Computed values

When In₃AlNSb₃ (Amm2) is calculated with DFT-HSE06, the electronic DOS in a window of about ±0.2 eV centered on the Fermi energy is 0.147 states/eV per atom.

We ran DFT-r2SCAN on NbVW₂ intermetallic (P4/mmm) and found that its electronic DOS in a window of about ±0.2 eV centered on the Fermi energy is 0.748 states/eV per atom, its average v_F is 6.002 10⁵ m/s, its free-carrier plasma energy averaged over all directions is 7.717 eV, its ħω_p,ab is 7.799 eV, its Drude plasma energy ħω_p along the c axis is 7.551 eV and its mean ρ_0 × λ over crystal directions is 6.500 10⁻¹⁶ Ω m².

We ran DFT-r2SCAN on Cu₄BP (P4/mmm) and found that its formation energy per atom is 0.13 eV per atom.

When FePS (P21/c) is calculated with B1WC, the computed bandgap is 1.41 eV. In experiments on it, the band gap is 0.25 eV (arsenopyrite type, ceramic, thermal gap, from data above 500 K, resistivity versus temperature).

When hexagonal barium bromide (+3% [1-100] uniaxial strain, lateral dimensions fixed) is calculated with GW (G₀W₀@r2SCAN), the computed bandgap is 6.06 eV.

We ran DFT-PBEsol on YTi3 (P63/mmc) and found that its electronic DOS in a window of about ±0.2 eV centered on the Fermi energy is 1.262 states/eV per atom.

When CuAg3 (Pm-3m) is calculated with PET-OMAD-S (machine-learned potential), the Voigt–Reuss–Hill shear modulus is 39.71 GPa, the Young's modulus (Voigt–Reuss–Hill average) is 107.6 GPa, the single-crystal elastic constant C11 is 154.2 GPa, the single-crystal elastic constant C12 is 108.2 GPa, the single-crystal elastic constant C44 is 57.25 GPa and the Hill-averaged Poisson ratio is 0.355.

We ran rVV10 on C₃IN (P2₁/m) (remark: without LO-TO splitting) and found that its ω_max(Γ) is 2232 cm⁻¹.